Calculated properties

ωB97M-V/C-PCM//B3LYP-D4 run on formation of H₂O and Si(OH)(GeH₃)(SiH₃)(OGeH₃) from H₂O₂ and Si(OH)(GeH₃)₂(SiH₃) in aqueous solution, 1 M undissociated species in pure water, implicit solvent only (remark: checked against only a few measurements) finished: Gibbs energy of reaction at 25 °C = -442.2 kJ/mol
DFT (PBEsol) run on (101) surface of α-cristobalite SiO₂ with 4.9 Q³ silanols/nm², band of the skeletal bend at N bonded to two C and Hf (mixed with the Hf-N stretch of N bonded to two C and Hf; rock of CH3 bonded to N; one mode per cell) at the reacting site after the step O-H* + HfCp(NMe2)3 → O-Hf(NMe2)3* + CpH, lateral cell size 1.6 nm² (remark: not checked against measurements; the product may have lower forms) finished: infrared intensity (per cell, field normal to the surface) = 0.1 km/mol
DFT (r2SCAN) run on Cl_i in a-In-Ga-Zn-O (In:Ga:Zn = 2:1:2), at a site where it sits at charge -1 as a chloride ion, Cl bonded to Zn at 2.36 Å, Zn at 2.46 Å and In at 2.64 Å, EF at the CBM, referenced to ½Cl₂ (remark: a learned potential made the glass; not checked against measurements; one site in one model) finished: formation energy (charge -1) = -0.39 eV
PBEsol on r²SCAN geometries run on pristine Si(100) in the p(2×2) asymmetric-dimer structure, one impact of a neutral 50 eV Ar atom, incident at 30° from the normal, on a line that passes 0.69 Å from Si at the top and 1.27 Å from Si 1.4 Å below the top, slab at 0 K (remark: not checked against measurements; not converged with the k-mesh; one trajectory, not a mean) finished: lasting energy change (of the relaxed slab and whatever left it, at rest, over the untouched slab and the free projectile) = 7.37 eV
DFT (r2SCAN) run on amorphous Ti₄₂C₁₇N₄₁ with one added Sb atom, optimized from starting points in the largest free-volume pockets, avg. over sites (remark: this method missed its lab check; a learned potential made the glass; an estimate, as the glass settled further at some sites; some hops end in hardly any well; single hops understate the barrier to diffusion) finished: solution energy at the easiest hop's saddle (against bulk Sb) = 3.57 eV
optB88-vdW//rev-vdW-DF2 run on breakdown of Mo(CO)₂* into Mo(CO)* and CO* on an Mo(110) surface carrying a preadsorbed C layer of 11.6 atoms per nm², simulation cell of 1.12 nm² in the surface plane (remark: this method puts whole depositions too far uphill; the surface itself rearranges; the layer rearranges into a lower form than its reference; the layer has a lower arrangement that the search missed; the search may have missed a lower arrangement of the layer; may include a further rebuilding of the surface) finished: reaction energy (each species adsorbed separately) = 0.51 eV
HSE06 on r²SCAN geometries run on heavily S-doped Si₃Ge (P-4m2) with 6.25% substitution on the Ge sublattice (7.5×10²⁰ cm⁻³), chemically ordered alloy, periodic neutral impurities, r2SCAN lattice of the undoped host, spin-orbit coupling neglected (remark: not checked against measurements; its carriers are neither clearly free nor bound) finished: calculated mean energy of the impurity band in the gap (above the valence band edge) = 0.96 eV, calculated bottom of the impurity band in the gap (above the valence band edge) = 0.59 eV, calculated top of the impurity band in the gap (above the valence band edge) = 1.17 eV, filling of the impurity band in the gap = 97 %, share on S of the impurity band in the gap = 13 %, share on S's neighbors of the impurity band in the gap = 34 %
optB88-vdW//rev-vdW-DF2 run on SiH₃CH₂CHCH₂(ads) on CoSi₂(110) with Co/Si termination (remark: the same calculation in rev-vdW-DF2 missed its lab check) finished: adsorption energy (negative if bound) = -1.47 eV, formation energy (against CH4(g), SiH4(g) and H2(g)) = 1.53 eV
PBEsol at r²SCAN's lattice run on C-type yttrium(III) oxide, complex formed by a silicon atom occupying an yttrium lattice site and a fluorine atom occupying an oxygen lattice site (SiY–FO), charge -1, C1 symmetry, local vibrational mode: the highest of 2, mainly a stretch of O-Si (remark: its lab check passed, but had no case like this) finished: harmonic wavenumber = 714 cm-1
DFT (r2SCAN) run on Cu (copper) in Fm3̄m, ordered substitutional alloy with Au occupying 1/16 of the Cu sites, Cu₁₅Au (neutral, Im-3m), loaded in tension along [110] with the transverse and shear stresses relaxed (remark: not checked against measurements; earlier instabilities weren't tested) finished: ideal tensile strength (first peak of the true stress) = 4.82 GPa, engineering tensile strain at the peak stress = 7.5 %, change in the ideal tensile strength from the pure host's = -11.3 %
PBEsol on HSE06 geometries run on rutile stannic oxide in P4₂/mnm, gold atom occupying a tin lattice site (AuSn), charge 0, spin 1/2, about C2h symmetry, nucleus: Sn with 6 O at 2.05 to 2.07 Å, 5.73 Å from the atom with the most spin, mean of 4 alike finished: net spin on the atom (in its Voronoi cell) = 0.000 electrons
a mean-field microkinetic model on r²SCAN+rVV10//rev-vdW-DF2 (worse than guessing on published processes) run on platinum thermal ALD on the Pt(111) surface by alternating PtF₆ and CH₃CH(CH₃)OH pulses, doses: 10 Pa for 2 s then 100 Pa for 10 s, with 5 s purges (remark: this model missed its lab check; etching, with solid C favoured; that may be false, as this functional puts deposition too far uphill) finished: net Pt growth per cycle (400 °C) = -1.4 atoms/nm²